Simulation summary

- Al, (110) film, about 10 Å thick, with Ni for the outermost Al: LDA work function 4.64 eV
- ordered AlSb₀.₂₅As₀.₇₅ (P4̄3m): PET-MAD-S 1.6 (machine-learned potential) energy of formation -0.50 eV per atom
- Sn₂GeSSe₅, atomically thin sheet: PBE+D3 (remark: doubtful) electron affinity 5.45 eV
- B1 barium monoselenide, neutral V_Se, Ba-rich limit, 32-atom supercell: PBE+D3(BJ) (remark: doubtful: it includes the strain energy of another functional's geometry) defect formation energy 0.46 eV
- HfZr₂N₃ (Immm): revPBE density of states within about 0.4 eV of the Fermi level 0.320 states/eV per atom
- SnBiSbTe₄, atomically thin sheet: HSE06 (remark: doubtful) ionization potential 5.23 eV
- GaAl₂PAs₂ (P3m1), neutral Al_As (next to 1 Al and 3 Ga), 24-atom simulation cell: PBEsol calculated gap between filled and empty levels 0.000 eV
- ordered SrSe₀.₂₅S₀.₇₅ (Pm3̄m): SevenNet-l3i5+D3(BJ) (machine-learned potential) volume 27.7 Å³ per atom